Simulation summary

Task: estimate the r2SCAN result for ScAuSnS4 in Imma.
Answer: Voigt–Reuss–Hill shear modulus 24.61 GPa, polycrystalline Young's modulus (Hill) 66.91 GPa, ω_max(Γ) of the simulation cell 364.8 cm⁻¹, Poisson's ratio from the Hill-averaged bulk and shear moduli 0.359, longitudinal sound velocity v_l (polycrystalline) 4.605 km/s and aggregate shear-wave velocity V_S 2.158 km/s